Computed values

r2SCAN run on m-HfO2, pair made of hafnium-site lutetium and hafnium-site tantalum (LuHf–TaHf), charge 0, atom: O with 1 Ta at 1.91 Å, 1 Hf at 2.17 Å and 1 Lu at 2.20 Å, 1.9 Å from the defect finished: net Bader charge on O in the ground state = -1.24 e, O Bader charge variation ΔQ with respect to the perfect lattice = 0.06 e
HSE06 ΔSCF on r²SCAN+rVV10 geometries run on clean Ge(100)-p(2×2) with buckled dimers, surface Ge atom (bonded to 3 Ge, and to Mg of the adsorbate; 0.3 Å below the adsorbate-free surface's top heavy atom) beside intact adsorbed MgCp2, at a coverage of 0.78/nm² (remark: its lab check passed, but had no case like this; partly dissociated, with a bond stretched by over 18%; a 3p hole stands in for the 3d one) finished: Ge 3d5/2 binding energy (referenced to the vacuum level of the adsorbate-free surface, calibrated to one measured line) = 33.40 eV, germanium 3d5/2 core-electron binding energy shift (ΔCEBE) from the same level in the substrate = -0.42 eV
PBEsol run on Au monomer at an A step (square microfacet) on Rh(111) finished: first-neighbour Rh distance at the step foot = 2.68 angstrom, Bader charge at the step's foot = -0.20 e, size of the Hirshfeld local spin moment at the step foot = 0.00 μ_B
PBEsol run on β-Si3N4(0001) with 6.0 NH2/nm² and 6.0 NH/nm², band of the symmetric N-H stretch of weakly hydrogen-bonded NH2 bonded to Hf and Si (one mode per cell) at the reacting site before the step N-HfCl2(NH2)* + NH3 → N-HfCl(NH2)2* + HCl (earlier: HfCl4 binds at N-H and loses Cl as HCl, then NH3 replaces the grafted group's Cl with NH2, releasing HCl), computational cell 1.5 nm² in area (remark: not checked against measurements; rough, from few k-points) finished: IIR per cell (in-plane, x + y) = 85 km/mol